Computed values

r²SCAN run on Ru2ZnAl3 (P4/mmm), (110) surface, 8.8 Å film finished: surface energy = 1.74 J/m2